compound	system	functional	remark	result
hydroxylated (0001) surface of α-Al<sub>2</sub>O<sub>3</sub> with a bridging OH coverage of 15.3 per nm²	ordered monolayer of the aminosilane C22H49NSi (O-H* + R-SiMe2(NMe2) → O-SiMe2R* + HNMe2, R = octadecyl), 2.56 molecules/nm², 2 per cell	optB88-vdW on rev-vdW-DF2 geometries	not checked against measurements	monolayer formation energy per molecule from the uncoated substrate and the vapor (negative values favorable) -2.29 eV
clean W(110) single-crystal surface	ordered monolayer of the phosphonic acid C12H24F3O3P (R-PO(OH)2 → RPO3H* + ½ H2, R = 12,12,12-trifluorododecyl), 3.54 molecules/nm², 1 per cell	BEEF-vdW on rev-vdW-DF2 geometries	not checked against measurements	monolayer formation energy per molecule from the uncoated substrate and the vapor (negative values favorable) -3.11 eV; work function of the surface without the monolayer 5.05 eV